Calculated properties

Within r2SCAN on HSE06 geometries, an In vacancy defect paired with a substitutional W impurity at the In site in InGaZnO4 (space group P2/m, monoclinic) (Ga and Zn ordered in rows, charge +1, spin 1/2, on the In site with 6 O at a mean 2.19 Å and the In site with 6 O at a mean 2.19 Å, about C1 symmetry, nucleus: Zn with 5 O at 1.97 to 2.20 Å, 2.02 Å from the atom with the most spin) is found to have a quadrupole coupling eQVzz/h of ⁶⁷Zn of -9.86 MHz and a net spin on the atom (in its Voronoi cell) of 0.024 electrons.
A Zn vacancy defect in ZnO (charge -1, spin 1/2, about Cs symmetry, nucleus: Zn with 4 O at 1.89 to 2.02 Å, 5.18 Å from the atom with the most spin, mean of 2 alike) was studied in PBEsol on HSE06 geometries, where its quadrupole coupling eQVzz/h of ⁶⁷Zn equals -14.8 MHz and its net spin on the atom (in its Voronoi cell) equals 0.007 electrons.
Within DD-PBE0 on HSE06 geometries, substitutional Zn paired with substitutional B in Si (charge 0, spin 1/2, about Cs symmetry, nucleus: Zn with 3 Si at 2.34 to 2.42 Å, part of the defect, 2.42 Å from the atom with the most spin) (remark: the ground state is unsure; probably depends on the cell's size) is found to have a quadrupole coupling eQVzz/h of ⁶⁷Zn of 50.3 MHz and a net spin on the atom (in its Voronoi cell) of 0.098 electrons.